| compound | system | theory | remark | result |
|---|---|---|---|---|
| hydroxylated m-ZrO2(-111) slab with 4.5 bridge-bonded OH per nm² of surface | surface O atom (bonded to 2 Zr; accepting an H bond from N; 0.4 Å below the adsorbate-free surface's top heavy atom) beside reacted Hf(NEtMe)4 (turned into C12H33HfN4 (with H from the slab, on O and Zr)), adsorbate coverage of 0.75 per nm² | PBEsol ΔSCF on r²SCAN+rVV10 geometries | its lab check passed, but had no case like this; other products may be lower | core-level O 1s binding energy (from the vacuum level of the adsorbate-free surface, calibrated to one measured line) 533.90 eV; core-level O 1s binding-energy shift (relative to the substrate's own line) -0.93 eV |
| silylated SiO2 (α-cristobalite, (101) face) with 2.4 –OSi(CH₃)₃ and 2.4 residual OH per nm² | O atom (in O2; bonded to O, and to C of the surface; accepting an H bond from O) of reacted O2 (turned into CH3O2 (with CH3 from the slab, on Si)), adsorbate coverage of 0.61 per nm² | PBEsol ΔSCF on r²SCAN+rVV10 geometries | its lab check passed, but had no case like this; one of several forms of this termination; other products may be lower; less sure, as electrons probably drifted into a level that the hole pulls down | core-level O 1s binding energy (from the vacuum level of the adsorbate-free surface, calibrated to one measured line) 539.05 eV; core-level O 1s binding-energy shift (relative to the substrate's own line) 1.83 eV |
| bare α-Al2O3(0001) | surface O atom (bonded to 3 Al, and to Si of the adsorbate; level with the adsorbate-free surface's top heavy atom) beside reacted trisilylamine (split into H8NSi3 (on Al and O) and H (on Al)), coverage 0.73 per nm² | r²SCAN ΔSCF on r²SCAN+rVV10 geometries | its lab check passed, but had no case like this; other products may be lower | core-level O 1s binding energy (from the vacuum level of the adsorbate-free surface, calibrated to one measured line) 535.67 eV; core-level O 1s binding-energy shift (relative to the substrate's own line) 0.33 eV; initial-state part of the O 1s shift (relative to the substrate's own line) 0.39 eV; final-state (screening) part of the O 1s shift (relative to the substrate's own line) -0.06 eV |
| amorphous HfO2 with 6.7 OH per nm² | O atom (bonded to Mo) of intact adsorbed MoOCl4, coverage 0.84 per nm² | PBEsol ΔSCF on r²SCAN+rVV10 geometries | its lab check passed, but had no case like this; one small patch, and a learned potential made the glass; at best metastable, as a reacted form is lower; a bond of the surface opens; less sure, as electrons probably drifted into a level that the hole pulls down | core-level O 1s binding energy (from the vacuum level of the adsorbate-free surface, calibrated to one measured line) 536.22 eV; core-level O 1s binding-energy shift (relative to the substrate's own line) 1.71 eV |
| monoclinic HfO2(010) sandwiched between Mo(110) electrodes with 5.6 additional O atoms/nm² | O atom (bonded to 2 Hf at 2.23 to 2.28 Å and 3 Mo at 2.27 to 2.47 Å; 1.6 Å into the monoclinic HfO2(010) from the electrode's outer plane) in a stack | LAK ΔSCF on r²SCAN geometries | atoms' shifts narrowly missed their lab check; one small model of the interface; the oxide's binding energies are probably too high | core-level O 1s binding energy (from the Fermi level, calibrated to one measured line) 530.70 eV |
| TiN(111), with a full layer of O in the places of the next N, and H on one O in three | O atom (bonded to O, and to Ti of the surface; accepting an H bond from O; one of 2 alike) of intact adsorbed O3, coverage 1.08 per nm² | RPBE ΔSCF on r²SCAN+rVV10 geometries | its lab check passed, but had no case like this; an idealized termination; at best metastable, as a reacted form is lower; a bond of the surface opens | core-level O 1s binding energy (from the Fermi level, calibrated to one measured line) 531.23 eV |
| bare a-InGaZnO4 surface | surface O atom (bonded to Ga, Zn and In, and to Mg of the adsorbate; 2.0 Å below the adsorbate-free surface's top heavy atom) beside reacted MgCp2 (split into C5H5Mg (on O and Zn) and C5H5 (on In)), adsorbate coverage of 0.86 per nm² | HSE06 ΔSCF on r²SCAN+rVV10 geometries | its lab check passed, but had no case like this; one small patch, and a learned potential made the glass; other products may be lower | core-level O 1s binding energy (from the vacuum level of the adsorbate-free surface, calibrated to one measured line) 536.33 eV; core-level O 1s binding-energy shift (relative to the substrate's own line) 0.28 eV |
| clean (111) facet of bixbyite-structured In2O3 | surface O atom (bonded to 3 In, and to Si of the adsorbate; 0.2 Å above the adsorbate-free surface's top heavy atom) beside reacted SiMe3Cl (split into C3H9Si (on O) and Cl (on In)), adsorbate coverage of 0.56 per nm² | r²SCAN ΔSCF on r²SCAN+rVV10 geometries | its lab check passed, but had no case like this; other products may be lower | core-level O 1s binding energy (from the vacuum level of the adsorbate-free surface, calibrated to one measured line) 535.90 eV; core-level O 1s binding-energy shift (relative to the substrate's own line) 0.96 eV; initial-state part of the O 1s shift (relative to the substrate's own line) 0.43 eV; final-state (screening) part of the O 1s shift (relative to the substrate's own line) 0.53 eV |